(101) surface of α-cristobalite SiO2 with 4.9 Q³ silanols/nm², gain peak (mostly the antisymmetric C-H stretch of CH3 bonded to N; the higher in wavenumber of 2 such) in the infrared difference spectrum (after less before, reacting groups only, field normal to the surface, 20 cm-1 line width) of the step Al-O-H* + Hf(NMe2)4 → Al-O-Hf(NMe2)3* + HNMe2 (earlier: AlMe3 monomer binds at O-H and loses Me as CH4, then H2O replaces the grafted group's Me with OH, releasing CH4 (twice)), 1.6 nm² cell / r²SCAN+rVV10 (remark: such values missed their lab check in r2SCAN+rVV10; the product may have lower forms) / harmonic wavenumber: 3029 cm-1
rhombohedral perovskite LaAlO3, complex of nitrogen substituting for oxygen and a missing oxygen atom (N_{O}–V_{O}), charge +3, C1 symmetry, local vibrational mode: the only one found about its light atoms, mainly a stretch of Al-N / r2SCAN (remark: its lab check passed, but had no case like this; may lie within the host's longitudinal optical band) / harmonic wavenumber: 800 cm-1 / harmonic wavenumber (¹⁵N in place of ¹⁴N at the defect's N): 795 cm-1
otherwise Cl-covered Si(001)-2×1, band of the bend of SiH bonded to two Cl and Si (the lower in wavenumber of 2 such; one mode per cell) at the reacting site after the step SiHCl3(g) → SiHCl2* + Cl* (at the two atoms of one dimer (bare Si and bare Si)), 2.4 nm² cell / PBEsol (remark: the product may have lower forms) / harmonic wavenumber: 708 cm-1
Ge(100)-(2×1), with one SH and one H on each dimer, and every SH on the same side of the row, band of the S-H stretch of weakly hydrogen-bonded SH bonded to Ge (the lower in wavenumber of 2 such; one mode per cell) at the reacting site after the step S-H* + Hf(NMe2)4 → S-Hf(NMe2)3* + HNMe2, 1.3 nm² cell / rev-vdW-DF2 (remark: the product may have lower forms) / harmonic wavenumber: 2380 cm-1
GaSb, complex of a missing antimony atom and interstitial hydrogen (V_{Sb}–H_{i}), charge 0, Cs symmetry, local vibrational mode: the highest of 3, mainly a stretch of Ga-H / PBEsol at r²SCAN's lattice / harmonic wavenumber (64-site cell, one k-point): 1694 cm-1
AlN, carbon substituting for aluminum (C_{Al}), charge 0, Cs symmetry, local vibrational mode: the 3rd highest of 3, mostly of atoms other than the defect's C, in a phonon gap / RPBE at r²SCAN's lattice (remark: its lab check passed, but had no case like this) / harmonic wavenumber: 586 cm-1
surface-hydroxylated α-Al2O3(0001) with bridge-bonded OH at an areal density of 15.3 nm⁻², band of the bend of OH bonded to two Al (mixed with the bend of CH bonded to two C and Ru; the highest in wavenumber of 3 such; one mode per cell) at the reacting site after the step Ru(chd)(CO)3 → Ru(chd)(CO)2* + CO (chd = 1,3-cyclohexadiene), 1.4 nm² cell / PBEsol (remark: such values missed their lab check in r2SCAN+rVV10; the product may have lower forms) / harmonic wavenumber: 915 cm-1
bare Ru(0001), band of the rock of CH3 bonded to C (mixed with the twist of CH2 bonded to C and Zn; wag of CH2 bonded to C and Zn; the 4th highest in wavenumber of 4 such; 2 modes per cell) at the reacting site before the step ZnEt* → Zn* + Et* (earlier: ZnEt2 dissociates at its bond to Et), 1.0 nm² cell / PBEsol (remark: such values missed their lab check in r2SCAN+rVV10) / harmonic wavenumber (intensity-weighted mean): 900 cm-1